DFT results

When Fr2Rb4I5Br [C2/m, #12] is calculated with r2SCAN, the average high-frequency dielectric constant is 2.646 and the orientationally averaged refractive index in the long-wavelength limit is 1.627.
We ran r2SCAN+D3(BJ) on BaSr3O8 [Immm, #71] and found that its average high-frequency dielectric constant is 3.175 and its orientationally averaged refractive index in the long-wavelength limit is 1.782.
When Ba4N2HBr [R-3m, #166] (under biaxial strain of +0.75% in the (0001) plane) is calculated with PBEsol (remark: doubtful), the average high-frequency dielectric constant is 6.248 and the orientationally averaged refractive index in the long-wavelength limit is 2.500.
We ran r2SCAN on cesium strontium fluoride [R-3c, #167] and found that its average high-frequency dielectric constant is 2.174, its orientationally averaged refractive index in the long-wavelength limit is 1.474 and its linear birefringence (e-ray index minus o-ray index) is -0.004.
When Sr3CaSO3 [Amm2, #38] is calculated with r2SCAN+D3(BJ)-ATM, the average high-frequency dielectric constant is 3.891 and the orientationally averaged refractive index in the long-wavelength limit is 1.973.
When Ag2CdZn3Al2S8 [P1] is calculated with r2SCAN, the average high-frequency dielectric constant is 5.334 and the orientationally averaged refractive index in the long-wavelength limit is 2.310.
When SrZnO2 [Cmcm] is calculated with PBEsol, the average high-frequency dielectric constant is 4.301, the orientationally averaged refractive index in the long-wavelength limit is 2.074 and the minimum optical phonon frequency ω_min at the Γ point (imaginary modes negative) is -32.65 cm-1.
We ran r2SCAN+D4 on CaMg3Se4 [Cm, #8] (at p = 3 GPa) and found that its average high-frequency dielectric constant is 4.619 and its orientationally averaged refractive index in the long-wavelength limit is 2.149.
When NaICl2 [P6_3/mmc, #194] is calculated with r2SCAN, the average high-frequency dielectric constant is 3.102 and the orientationally averaged refractive index in the long-wavelength limit is 1.761.
We ran PBEsol on Be2SiCN4 [I2_12_12_1, #24] and found that its average high-frequency dielectric constant is 4.734 and its orientationally averaged refractive index in the long-wavelength limit is 2.176.
We ran BLYP on sodium monouranate [I4/mmm, #139] and found that its average high-frequency dielectric constant is 3.787, its orientationally averaged refractive index in the long-wavelength limit is 1.946 and its linear birefringence (e-ray index minus o-ray index) is -0.296.
We ran PBEsol on In3Ga5P8 [P3m1, #156] (remark: doubtful) and found that its average high-frequency dielectric constant is 10.71, its direction-averaged lattice contribution to the thermal conductivity at 300 K is 29.53 W/m-K, its κ_L (⊥ c, 300 K) is 34.36 W/m-K, its lattice thermal conductivity in the c direction at 300 K is 19.86 W/m-K, its average lattice thermal conductivity of the isotopically pure crystal at 300 K is 30.45 W/m-K and its orientationally averaged refractive index in the long-wavelength limit is 3.272.
When Li7TaO6 [R3, #146] is calculated with r2SCAN+D3(BJ), the average high-frequency dielectric constant is 3.236, the orientationally averaged refractive index in the long-wavelength limit is 1.799 and the linear birefringence (e-ray index minus o-ray index) is 0.039.
When SnPt3O8 [C2/m, #12] is calculated with PBEsol (remark: doubtful), the average high-frequency dielectric constant is 12.12 and the orientationally averaged refractive index in the long-wavelength limit is 3.482.
When LaLuCu2O2Se2 [P4mm, #99] (under biaxial strain of -2% in the (100) plane) is calculated with PBEsol (remark: doubtful), the average high-frequency dielectric constant is 8.667 and the orientationally averaged refractive index in the long-wavelength limit is 2.944.
We ran r2SCAN+D3(BJ)-ATM on LiLa2TaS4O2 [P1, #1] and found that its average high-frequency dielectric constant is 6.117 and its orientationally averaged refractive index in the long-wavelength limit is 2.473.
We ran r2SCAN on CsYIn2I4Br2 [P1, #1] (uniaxial strain ε = -1% along [001]) (remark: doubtful: this method may have relaxed the cell to another structure than the given one) and found that its average high-frequency dielectric constant is 3.854.
We ran r2SCAN on K5RbOTe2 [I4mm] and found that its average high-frequency dielectric constant is 3.802 and its orientationally averaged refractive index in the long-wavelength limit is 1.950.
When vacancy-ordered double perovskite rubidium hexabromotitanate(IV) is calculated with r2SCAN, the average high-frequency dielectric constant is 3.711, the orientationally averaged refractive index in the long-wavelength limit is 1.926 and the linear birefringence (e-ray index minus o-ray index) is 0.000.
We ran r2SCAN+D4 on cesium dichloroiodide [P6_3/mmc, #194] and found that its average high-frequency dielectric constant is 2.349, its orientationally averaged refractive index in the long-wavelength limit is 1.533 and its linear birefringence (e-ray index minus o-ray index) is 0.365. As measured, CsICl2 (R-3m) has a refractive index of 2.15 (at 589 nm, along c).
We ran PBEsol on Fr2Li3Br5 [C2/m, #12] and found that its average high-frequency dielectric constant is 3.081 and its orientationally averaged refractive index in the long-wavelength limit is 1.755.
We ran N12 on K2GeCl6 [I4/m] and found that its average high-frequency dielectric constant is 2.843 and its orientationally averaged refractive index in the long-wavelength limit is 1.686.
When SrCd2P2 [P-3m1, #164] is calculated with PBEsol (remark: doubtful), the average high-frequency dielectric constant is 12.51 and the orientationally averaged refractive index in the long-wavelength limit is 3.537.
When strontium orthostannate [Pbam, #55] is calculated with PBEsol, the average high-frequency dielectric constant is 4.047 and the orientationally averaged refractive index in the long-wavelength limit is 2.012.
When Sr2Ca2SbBiO [I4mm, #107] is calculated with PBEsol (remark: doubtful: two programs disagree under PBEsol), the average high-frequency dielectric constant is 9.573 and the orientationally averaged refractive index in the long-wavelength limit is 3.094.
When BeHgS2 [Pmn2_1, #31] is calculated with PBEsol (remark: doubtful), the average high-frequency dielectric constant is 7.564 and the orientationally averaged refractive index in the long-wavelength limit is 2.750.
When Sc3GaO6 [R-3, #148] is calculated with PBEsol, the average high-frequency dielectric constant is 4.545, the orientationally averaged refractive index in the long-wavelength limit is 2.132 and the linear birefringence (e-ray index minus o-ray index) is -0.017.
We ran PBEsol on Cu2Ga2SeS3 [C2, #5] (remark: doubtful) and found that its average high-frequency dielectric constant is 9.549 and its orientationally averaged refractive index in the long-wavelength limit is 3.090.
We ran PBEsol on AgTlSnCl5F [P1] and found that its average high-frequency dielectric constant is 3.533 and its orientationally averaged refractive index in the long-wavelength limit is 1.880.
We ran r2SCAN+D3(BJ)-ATM on Zn2HfO4 [Cmmm, #65] and found that its average high-frequency dielectric constant is 4.204 and its orientationally averaged refractive index in the long-wavelength limit is 2.050.
We ran r2SCAN+D3(BJ)-ATM on bismuth oxysulfide [Pnnm, #58] and found that its average high-frequency dielectric constant is 9.359 and its orientationally averaged refractive index in the long-wavelength limit is 3.059.
When AgGaBr4 [C2] is calculated with r2SCAN, the average high-frequency dielectric constant is 3.247 and the orientationally averaged refractive index in the long-wavelength limit is 1.802.